According to CCSD(T)//ωB97X-D3(BJ), the gas-phase dissociative ionization e⁻ + YCl2(NEtMe) → YCl(NEtMe) + Cl⁺ + 2 e⁻ (remark: not checked against measurements) has a minimum energy thermochemically required for the reaction at 0 K of 18.25 eV.
At the B2GP-PLYP-D3(BJ)//ωB97X-D3(BJ) level, the gas-phase dissociative electron attachment e⁻ + LaCl2(OEt) → LaCl(OEt)⁻ + Cl (remark: not checked against measurements) shows a minimum energy thermochemically required for the reaction at 0 K of 4.34 eV.
At the r2SCAN-D4//ωB97X-D3(BJ) level, the gas-phase dissociative ionization e⁻ + CoCp(CO)(OH2) → CoCp(CO) + H2O⁺ + 2 e⁻ (remark: not checked against measurements; a ground state's spin is unsure) shows a minimum energy thermochemically required for the reaction at 0 K of 12.66 eV.
According to r2SCAN-D4//ωB97X-D3(BJ), the gas-phase dissociative ionization WOCl4(py) + e⁻ → WOCl4 + C5H5N⁺ + 2 e⁻ (py: pyridine) (remark: not checked against measurements) has a minimum energy thermochemically required for the reaction at 0 K of 9.79 eV.
At the B2GP-PLYP-D3(BJ)//ωB97X-D3(BJ) level, the gas-phase dissociative ionization e⁻ + AsCl2(hmds) → AsCl(hmds) + Cl⁺ + 2 e⁻ (hmds: bis(trimethylsilyl)amido) (remark: not checked against measurements) shows a minimum energy thermochemically required for the reaction at 0 K of 16.07 eV.
At the PBE0-D3(BJ)//ωB97X-D3(BJ) level, dissociative electron attachment to gas-phase LaCl3(CO) yielding LaCl2(CO)⁻ + Cl (remark: not checked against measurements) shows a minimum energy thermochemically required for the reaction at 0 K of 3.46 eV.
According to PBE0-D3(BJ)//ωB97X-D3(BJ), the gas-phase ion-pair formation e⁻ + HfF(NMe2)2 → HfF(NMe2)⁻ + NMe2⁺ (rearranged) + e⁻ (remark: not checked against measurements) has a minimum energy thermochemically required for the reaction at 0 K of 9.31 eV.
At the ωB97M-V//ωB97X-D3(BJ) level, the gas-phase ion-pair formation e⁻ + ScCp2(SiH3) → ScCp2⁺ + SiH3⁻ + e⁻ (remark: not checked against measurements) shows a minimum energy thermochemically required for the reaction at 0 K of 6.21 eV.
According to ωB97M-V//ωB97X-D3(BJ), the gas-phase dissociative electron attachment e⁻ + Ir(iPr-amd)(C2H4) → Ir(C2H4)⁻ + iPr-amd (iPr-amd: N,N'-diisopropylacetamidinato) (remark: not checked against measurements; a ground state's spin is unsure; spin-contaminated) has a minimum energy thermochemically required for the reaction at 0 K of 3.25 eV.
At the PBE0-D3(BJ)//ωB97X-D3(BJ) level, the gas-phase dissociative ionization e⁻ + V(NtBu)Cl3 → V(NtBu)Cl2⁺ + Cl + 2 e⁻ (remark: not checked against measurements) shows a minimum energy thermochemically required for the reaction at 0 K of 11.96 eV.
According to r2SCAN-D4//ωB97X-D3(BJ), the gas-phase dissociative ionization e⁻ + BMe2(hfac) → BMe(hfac)⁺ + CH3 + 2 e⁻ (hfac: hexafluoroacetylacetonato) (remark: not checked against measurements) has a minimum energy thermochemically required for the reaction at 0 K of 9.10 eV.
At the B2GP-PLYP-D3(BJ)//ωB97X-D3(BJ) level, the gas-phase dissociative ionization e⁻ + LaEt2(NH2) → LaEt2⁺ + NH2 + 2 e⁻ (remark: not checked against measurements) shows a minimum energy thermochemically required for the reaction at 0 K of 8.70 eV.
According to CCSD(T)//ωB97X-D3(BJ), the gas-phase dissociative electron attachment e⁻ + 4-MeOC6H4NH2 → C6H6NO (SMILES Nc1ccc([O])cc1) + CH3⁻ (parent molecule: 4-methoxyaniline) (remark: not checked against measurements) has a minimum energy thermochemically required for the reaction at 0 K of 2.40 eV.
According to r2SCAN-D4//ωB97X-D3(BJ), the gas-phase dissociative ionization e⁻ + TeMe(NEt2) → Te(NEt2)⁺ + CH3 + 2 e⁻ (remark: not checked against measurements; a ground state's spin is unsure) has a minimum energy thermochemically required for the reaction at 0 K of 9.01 eV.
At the PBE0-D3(BJ)//ωB97X-D3(BJ) level, the gas-phase dissociative electron attachment e⁻ + Cr(CO)5(NCMe) → Cr(CO)4(NCMe)⁻ (rearranged) + CO (NCMe: acetonitrile) (remark: not checked against measurements; the double hybrid and the other functionals disagree) shows a minimum energy thermochemically required for the reaction at 0 K of 0.25 eV.
At the CCSD(T)//ωB97X-D3(BJ) level, the gas-phase dissociative ionization e⁻ + Te(OiPr)2 → Te(OiPr)⁺ + OiPr + 2 e⁻ (remark: not checked against measurements) shows a minimum energy thermochemically required for the reaction at 0 K of 10.64 eV.
At the CCSD(T)//ωB97X-D3(BJ) level, the gas-phase dissociative ionization e⁻ + La(SiMe3)Cl2 → La(SiMe3)Cl + Cl⁺ + 2 e⁻ (remark: not checked against measurements) shows a minimum energy thermochemically required for the reaction at 0 K of 18.39 eV.
According to B2GP-PLYP-D3(BJ)//ωB97X-D3(BJ), the gas-phase dissociative ionization e⁻ + Sn(OH)(iPr-amd) → Sn(OH)⁺ + iPr-amd + 2 e⁻ (iPr-amd: N,N'-diisopropylacetamidinato) (remark: not checked against measurements) has a minimum energy thermochemically required for the reaction at 0 K of 10.44 eV.
According to B2GP-PLYP-D3(BJ)//ωB97X-D3(BJ), the process BH2(NiPr2)(g) + e⁻ → BH2(g) + NiPr2⁺(g, rearranged) + 2e⁻ (remark: not checked against measurements) has a minimum energy thermochemically required for the reaction at 0 K of 10.10 eV.
According to CCSD(T)//ωB97X-D3(BJ), the gas-phase dissociative ionization e⁻ + AlCl2(OPh) → AlCl(OPh)⁺ + Cl + 2 e⁻ (remark: not checked against measurements) has a minimum energy thermochemically required for the reaction at 0 K of 12.44 eV.
According to CCSD(T)//ωB97X-D3(BJ), the gas-phase dissociative ionization e⁻ + SbCl2(NHtBu) → SbCl(NHtBu) + Cl⁺ + 2 e⁻ (remark: not checked against measurements) has a minimum energy thermochemically required for the reaction at 0 K of 16.39 eV.
According to ωB97M-V//ωB97X-D3(BJ), the gas-phase dissociative electron attachment e⁻ + Zr(NMe2)3(O2CH) → Zr(NMe2)3 + O2CH⁻ (remark: not checked against measurements) has a minimum energy thermochemically required for the reaction at 0 K of 2.28 eV.
According to PBE0-D3(BJ)//ωB97X-D3(BJ), the gas-phase dissociative ionization e⁻ + MoO2(NH2)(iPr-amd) → MoO(NH2)(iPr-amd) + O⁺ + 2 e⁻ (iPr-amd: N,N'-diisopropylacetamidinato) (remark: not checked against measurements) has a minimum energy thermochemically required for the reaction at 0 K of 19.49 eV.
At the r2SCAN-D4//ωB97X-D3(BJ) level, the gas-phase ion-pair formation e⁻ + PMe2(tBu) → PMe2⁻ + tBu⁺ + e⁻ (remark: not checked against measurements) shows a minimum energy thermochemically required for the reaction at 0 K of 8.73 eV.